Simulation summary

r2SCAN run on ErNiGa (001) surface (#62), Er-terminated, with Ni beneath finished: change in distance of the outermost Er atoms from the slab midplane on relaxation = -0.18 Å
r²SCAN+rVV10 run on wurtzite InAs (10-10) surface, InAs-terminated, with InAs beneath finished: change in distance of the outermost In atoms from the slab midplane on relaxation = -0.56 Å, change in distance of the outermost As atoms from the slab midplane on relaxation = 0.30 Å
r2SCAN run on Na2LiGaAs2 (110) surface (#64), Na-terminated, with As and Ga beneath finished: change in distance of the outermost Na atoms from the slab midplane on relaxation = -0.11 Å
r2SCAN run on TaSbO4 (Pnna), (010) surface, ending in half a plane of Sb over O finished: change in distance of the outermost Sb atoms from the slab midplane on relaxation = -0.60 Å